compound & symmetry & system & method & formation energy [eV] \\
\hline
Ca$_{2}$Ir$_{5}$B$_{4}$ & Fmmm & neutral V$_{\mathrm{Ir}}$ defect (site 3 of 3), 44-atom cell, from the pure elements & PET-OMat-S (machine-learned potential) & 3.04 \\
Nb$_{4}$AlC$_{2}$As & P$\bar{6}$m2 & neutral Al$_{\mathrm{i}}$ defect, 32-atom cell, from the pure elements & PBEsol & 1.12 \\
ScGaAlN$_{3}$ & Cmc2$_{1}$ & neutral Ga$_{\mathrm{Sc}}$ defect, 24-atom cell, from the pure elements & PET-MAD-S 1.6 (machine-learned potential) & 2.80 \\
K$_{2}$Y$_{4}$Cu$_{4}$Se$_{9}$ & C2/m & neutral V$_{\mathrm{K}}$ defect, 38-atom cell, from the pure elements & r2SCAN & 3.04 \\